Computed values

With HSE06, we obtain for Cd3SnSSe3 in R3m (at p = 1.5 GPa) a calculated VBM–CBM gap of 0.0 eV.
With PBEsol, we obtain for GaIn2ScN4 in C2/m (ε_biax = +3% in the (010) plane) an energy difference ΔE with respect to the unstrained lattice of 23.19 meV atom⁻¹ and a mean in-plane normal stress in the tension-positive convention of 10.26 GPa.
Calculations on In2MnS2Se2 in P1 (at the lattice parameters of MnGa2S2Se2) with r²SCAN+rVV10 yield a net magnetic moment μ of 0.7 μB per atom.
With MS0, we obtain for InZnHfSc in P4mm an E_form of -0.3 eV atom⁻¹.
Calculations on Ag2Al2STeSe2 in C2 (-0.5% biaxial strain in the (001) plane) with B1WC yield a calculated VBM–CBM gap of 2.2 eV.
With LDA, we obtain for AlCsS2 in C2/c a harmonic average of the effective mass of holes over crystal directions of 1.780 m0.
Calculations on AlBP2 in P3m1 (at p = 2.5 GPa) with TPSS yield a calculated Eg (direct) of 1.549 eV.
With LDA, we obtain for Au5Tl in Cmmm an E_form of 0.1 eV atom⁻¹.
Calculations on Si3C in Pmn21 (ε_biax = -1% in the (100) plane) with PBEsol (remark: doubtful) yield a ρ(300 K) of 100 μΩ·cm.
With HSE06, we obtain for AlIr2HfY in I-4m2 (at the lattice parameters of YTiIr2Al) (remark: without LO-TO splitting) a maximum zone-center phonon frequency (no LO-TO splitting) of 371 cm^-1.
With r2SCAN, we obtain for TiVMo2O6 in R3 (+3.6% biaxial strain in the (0001) plane) (remark: doubtful: two programs disagree under PBEsol) a spin polarization ratio near the Fermi energy of 72.04 %.
Calculations on PdMn2Nb3 in P4/mmm with r2SCAN yield a cell volume per atom of 15 A^3/atom.
Calculations on Ni2AgGe in P4/mmm with r²SCAN+rVV10 yield a calculated VBM–CBM gap of 0.0 eV.
Calculations on LuLiS2 in R-3m with vdW-DF2 yield an elastic Debye temperature θD of 296.0 K.
Calculations on hexagonal Co3N (ε_biax = -2.25% in the (11-20) plane) with PBEsol yield a minimum optical phonon frequency ω_min at the Γ point (imaginary modes negative) of 156.4 cm^-1.
With HSE06, we obtain for MgNb2Sc in P4/mmm a calculated VBM–CBM gap of 0.0 eV.